- Hf3Zr3ZnBi2 in P31m, neutral antisite Bi on the Zr sublattice (Bi_Zr), simulation box of 27 atoms: HSE06 DOS within ~0.4 eV of E_F 0.499 states/eV per atom
- Ca2Cu4GaSi3 in P-4m2: LDA DOS within ~0.4 eV of E_F 0.402 states/eV per atom
- TaNiGe in P-62m, neutral Ge vacancy (V_Ge) (next to 3 Ni and 6 Ta), simulation box of 27 atoms: HSE06 DOS within ~0.4 eV of E_F 0.421 states/eV per atom
- InSe in Pmmn: LDA DOS within ~0.4 eV of E_F 0.187 states/eV per atom